Simulation summary

We ran r²SCAN on RaGaAtO6 [P312] and found that its splitting of the top two valence bands is 0.00 eV.
We ran r²SCAN+U+rVV10 shifted to the HSE06 gap on CsRbCo2Cl8 [P-1] and found that its refractive index n (λ → ∞) is 1.78, its ε_inf is 3.16, its n at 589 nm is 1.89, its long-wavelength birefringence is 0.014, its birefringence Δn at 589 nm is 0.040 and its energy at which direct absorption first reaches 1 per micrometre is 2.62 eV.
When RhMo2Ti8 [C2/m] is calculated with r²SCAN, the reflectance at 450 nm is 54 %, the reflectance at 550 nm is 55 %, the reflectance at 633 nm is 59 % and the reflectance at 650 nm is 59 %.
When In4MgCa5 [P4/mmm] is calculated with r²SCAN (remark: metallic, and in good metals electrons carry most of the heat), the Pugh ratio (K/G) is 1.60, the longitudinal acoustic velocity is 4.05 km/s, the transverse sound velocity is 2.36 km/s, the average elastic wave velocity vm is 2.62 km/s, the Debye temperature (ΘD) is 255 K and the minimum lattice thermal conductivity is 0.52 W/(m·K).
When GaRh2Mg2 [P4/mbm] is calculated with r²SCAN, the DOS(EF) is 0.24 per eV per atom.
When tristrontium dibismuthide [R-3] is calculated with r²SCAN+rVV10, the E_f is -1.1 eV per atom.
We ran HSE on Hf3CoSe6 [R-3] and found that its calculated electronic band gap is 0.0 eV.
When NbPd15Sn4 [P4/mmm] is calculated with r²SCAN, the Nb-site Vzz is 1.52 ×10²¹ V/m², the Nb-site field-gradient asymmetry parameter is 0.00, the Nb quadrupolar coupling constant CQ (absolute value) is 11.7 MHz and the highest nuclear quadrupole resonance frequency of niobium is 1.96 MHz.
We ran r²SCAN on GaIr4Ca2P3 [P-4m2] and found that its imaginary part of the interband dielectric function at 3 eV is 11 and its imaginary part of the interband dielectric function at 5 eV is 8.0.
When fluorobenzoic acid [P2_1/c] is calculated with r²SCAN+rVV10, the splitting of the top two valence bands is 0.00 eV.
When PdRh5Zr6 [Immm] is calculated with r²SCAN, the imaginary part of the interband dielectric function at 3 eV is 10 and the imaginary part of the interband dielectric function at 5 eV is 12.
When VAgS2 [P6_3/mmc] is calculated with r²SCAN, the nearest-neighbour V–S distance is 2.36 Å and the nearest-neighbour Ag–S distance is 2.40 Å.